First-principles data

Q: What does rVV10 give for BaO₂Sn in Cmc2₁, no. 36 (remark: without LO-TO splitting)?
A: The highest phonon wavenumber at q = 0 (without LO–TO splitting) is 537 1/cm.

Task: estimate the PET-OMat-S (machine-learned potential) result for Ni₃Ta in Fm3̄m, no. 225 (remark: without LO-TO splitting).
Answer: highest phonon wavenumber at q = 0 (without LO–TO splitting) 232 1/cm

Q: What does SevenNet-l3i5 (machine-learned potential) give for Cu₂GaS₄Tl in I4̄, no. 82 (remark: without LO-TO splitting)?
A: The highest phonon wavenumber at q = 0 (without LO–TO splitting) is 305 1/cm.

Task: estimate the PET-OMat-S (machine-learned potential) result for AsCl₂KTi in P6̄m2, no. 187 (remark: without LO-TO splitting).
Answer: highest phonon wavenumber at q = 0 (without LO–TO splitting) 252 1/cm

Task: estimate the PET-MAD-S 1.6 (machine-learned potential) result for hexagonal close-packed Pt (remark: without LO-TO splitting).
Answer: highest phonon wavenumber at q = 0 (without LO–TO splitting) 164 1/cm

Task: estimate the r2SCAN result for rock-salt LaTe (remark: without LO-TO splitting).
Answer: highest phonon wavenumber at q = 0 (without LO–TO splitting) 152 1/cm

Q: What does GFN1-xTB (tight binding) give for Si₅Sn in I4̄m2, no. 119 (remark: without LO-TO splitting)?
A: The highest phonon wavenumber at q = 0 (without LO–TO splitting) is 454 1/cm.

Q: What does MACE-MPA-0 (machine-learned potential) give for Mo₂N₃V in Cmc2₁, no. 36 (remark: without LO-TO splitting)?
A: The highest phonon wavenumber at q = 0 (without LO–TO splitting) is 577 1/cm.

Task: estimate the PBEsol result for AlB2-type B₂Sc in P6/mmm, no. 191 (-1% uniaxial strain along [1-100]) (remark: without LO-TO splitting).
Answer: highest phonon wavenumber at q = 0 (without LO–TO splitting) 805 1/cm

Q: What does MACE-MPA-0 (machine-learned potential) give for ordered Ta₀.₅Nb₀.₅Fe₂In in R3̄m, no. 166 (remark: without LO-TO splitting)?
A: The highest phonon wavenumber at q = 0 (without LO–TO splitting) is 223 1/cm.

Task: estimate the GFN1-xTB (tight binding) result for a sheet of NbS2 (remark: without LO-TO splitting).
Answer: highest phonon wavenumber at q = 0 (without LO–TO splitting) 348 1/cm

Q: What does rVV10 give for NbTe₄W in P6̄m2, no. 187 (remark: without LO-TO splitting)?
A: The highest phonon wavenumber at q = 0 (without LO–TO splitting) is 244 1/cm.

Task: estimate the PBE+D3 result for InSr₂TlZn₄ in R3̄m, no. 166 (remark: without LO-TO splitting).
Answer: highest phonon wavenumber at q = 0 (without LO–TO splitting) 151 1/cm

Q: What does PBE give for an atomically thin sheet of NbSSe (remark: without LO-TO splitting)?
A: The highest phonon wavenumber at q = 0 (without LO–TO splitting) is 361 1/cm.

Task: estimate the PET-OMat-S (machine-learned potential) result for CoKO₂ in I4̄, no. 82 (remark: without LO-TO splitting).
Answer: highest phonon wavenumber at q = 0 (without LO–TO splitting) 618 1/cm

Q: What does MACE-MPA-0 (machine-learned potential) give for Pt2CoCu9 in P4/mmm (remark: without LO-TO splitting)?
A: The highest phonon wavenumber at q = 0 (without LO–TO splitting) is 225 1/cm.